DFT results

compound	space group	case	method	remark	result
β-Si3N4(10-10) with 4.5 NH2 and 4.5 NH per nm²	-	gain peak (mostly the N-H stretch of weakly hydrogen-bonded NH bonded to two Si; the 2nd highest in wavenumber of 3 such) in the infrared difference spectrum (after less before, reacting groups only, field normal to the surface, 20 cm-1 line width) of the step N-H* + HfCl4 → N-HfCl3* + HCl, 1.3 nm² cell	r2SCAN+rVV10	such values missed their lab check in r2SCAN+rVV10; the product may have lower forms	harmonic vibrational wavenumber ν̃ 3496 cm-1
A-type lanthanum sesquioxide	-	O–Ge defect pair (O$_\text{i}$–Ge$_\text{La}$), charge -1, C1 but nearly Cs symmetry, local vibrational mode: the 3rd highest of 5, mostly of atoms other than the defect's O	PBEsol at r2SCAN's lattice	its lab check passed, but had no case like this; the structure may be metastable in r2SCAN; the structure changed as it relaxed	ω$_{harm}$ 622 cm-1
2H-MoS2	P63/mmc	Ti on Mo's site next to interstitial H, 2H polytype, at the measured lattice, charge -1, Cs symmetry, local vibrational mode: the highest of 3, mainly a stretch of S-H	r2SCAN meta-GGA	the structure may be metastable in r2SCAN	ω$_{harm}$ 2532 cm-1; wavenumber ν̃ in the harmonic approximation for ²H on the defect's H site 1818 cm-1; harmonic LVM frequency with S-34 replacing one S-32 atom located 1.35 Å from the defect's H atom 2530 cm-1
α-cristobalite SiO2(101) with 4.9 single silanols per nm²	-	band of the O-H stretch of weakly hydrogen-bonded OH bonded to Si (one mode per cell) at the reacting site after the step Hf-O-H* + SiMe3(NMe2) → Hf-O-SiMe3* + HNMe2 (earlier: HfCl4 binds at O-H and loses Cl as HCl, then H2O replaces the grafted group's Cl with OH, releasing HCl (three times)), 1.6 nm² cell	r2SCAN+rVV10	such values missed their lab check in r2SCAN+rVV10; the product may have lower forms	harmonic vibrational wavenumber ν̃ 3756 cm-1; vibrational wavenumber in the harmonic approximation with hydrogen exchanged for deuterium 2735 cm-1
amorphous InGaZnO$_{4}$ with 6.9 OH/nm²	-	band of the Ga-O stretch of O bonded to two Ga and In (one mode per cell) at the reacting site before the step O-GaMe2* + H2O → O-GaMe(OH)* + CH4 (earlier: GaMe3 binds at O-H and loses Me as CH4), computational cell 1.2 nm² in area	DFT (PBEsol)	such values missed their lab check in r2SCAN+rVV10; one small patch, and a learned potential made the glass; noisy force constants	harmonic vibrational wavenumber ν̃ 539 cm-1
wurtzite gallium mononitride	-	F–Be defect pair (F$_\text{i}$–Be$_\text{Ga}$), charge 0, C1 symmetry, local vibrational mode: the 2nd highest of 5	HSE06 at r2SCAN's lattice	may lie within the host's longitudinal optical band	ω$_{harm}$ 770 cm-1
cubic Y2O3	Ia-3	F on O's site next to Si on Y's site, charge 0, C1 symmetry, local vibrational mode: the highest of 3	RPBE at r2SCAN's lattice	its lab check passed, but had no case like this	ω$_{harm}$ 737 cm-1
ZB indium monophosphide	-	vacancy–Si defect pair (Vac$_\text{P}$–Si$_\text{In}$), charge +1, Cs symmetry, local vibrational mode: the 2nd highest of 5	RPBE at r2SCAN's lattice	-	harmonic wavenumber for a supercell of 64 lattice sites with single-k-point sampling 431 cm-1
bare Mo(110)	-	band of the C-H stretch of CH bonded to two C and Mo (one mode per cell) at the reacting site before the step C5H5* → C5H4* + H* (earlier: Cp is adsorbed alone), 1.1 nm² cell	r2SCAN+rVV10	such values missed their lab check in r2SCAN+rVV10	harmonic vibrational wavenumber ν̃ 3199 cm-1; 0→1 transition wavenumber (Morse oscillator estimate) 3070 cm-1; vibrational wavenumber in the harmonic approximation with hydrogen exchanged for deuterium 2367 cm-1
zinc-blende aluminium arsenide	-	vacancy–O defect pair (Vac$_\text{Al}$–O$_\text{As}$), charge -2, C3v symmetry, local vibrational mode: the 2nd highest of 4	RPBE at r2SCAN's lattice	may lie within the host's longitudinal optical band	harmonic wavenumber for a supercell of 64 lattice sites with single-k-point sampling 402 cm-1
bare (111)-oriented Rh	-	band of the symmetric Rh-O stretch of OH bonded to three Rh (one mode per cell) at the reacting site after the step H2O → OH* + H* (H2O dissociates at a bond to H), computational cell 1.0 nm² in area	r2SCAN+rVV10	such values missed their lab check in r2SCAN+rVV10; the product may have lower forms	harmonic vibrational wavenumber ν̃ 420 cm-1; vibrational wavenumber in the harmonic approximation with hydrogen exchanged for deuterium 407 cm-1
bare (0001)-oriented Ru	-	band of the C-C stretch of CH bonded to two C and Ru (mixed with the bend of CH bonded to two C and Ru; the 2nd highest in wavenumber of 4 such; one mode per cell) at the reacting site after the step C5H5* → C5H4* + H* (earlier: Cp is adsorbed alone), computational cell 1.0 nm² in area	rev-vdW-DF2	such values missed their lab check in r2SCAN+rVV10; the product may have lower forms	harmonic vibrational wavenumber ν̃ 1065 cm-1